First-principles data

## Au3IrPd2 (space group C2/m)
BLYP results
E_form: 0.14 eV per atom